crystal  space group  system  theory  remark  result
GaAs  F-43m  O on As's site at the As core of the Frank partial of vacancy type, Burgers vector 1/3⟨111⟩, line along ⟨110⟩, fault plane (111), lowest core structure found, one defect per 16.0 Å of line  dielectric-dependent r2SCAN hybrid on r2SCAN geometries  the same calculation in r2SCAN missed its lab check in Si; the clean core has a lower form, which was corrected for; includes the potential of a charged line, which depends on the cell  defect–dislocation binding energy for q = +1, positive for attraction 1.86 eV
SiC  P63mc, #186  Cl replacing C at an edge-type threading dislocation with an a-type Burgers vector, 4H polytype, Burgers vector 1/3⟨11-20⟩, line along [0001], glide plane (1-100), lowest core structure found, one defect per 10.1 Å of line  r²SCAN  this method missed its lab check in Si; may not be converged with the cell's size; a better reconstructed core would probably bind less  defect–dislocation binding energy at E_F = E_V + 0.69 eV, positive for attraction 4.93 eV; defect–dislocation binding energy at E_F = E_V + 1.38 eV, positive for attraction 6.29 eV